DFT results

HSE03 gives a (10-10)-oriented SrNiCu2Ga4 surface (R-3m) (3.6 Å film) a calculated energy gap of 0.0 eV.
HISS+SOC gives ordered Mo0.75W0.25SeS (Cm) a calculated energy gap of 1.5 eV.
r2SCAN predicts that GaAl5 (P-3m1) has a calculated energy gap of 0.0 eV.
HSE06 predicts that a (11-20)-oriented LaInO3 surface (P63/mmc) (7.6 Å film) has a calculated energy gap of 3.6 eV.